cubic Hf6Ir7Al16 (Fm-3m, No. 225); r²SCAN; magnetization M: 0.00 μB/atom
cubic LaLuZn4 (F-43m, No. 216); r²SCAN; magnetization M: 0.00 μB/atom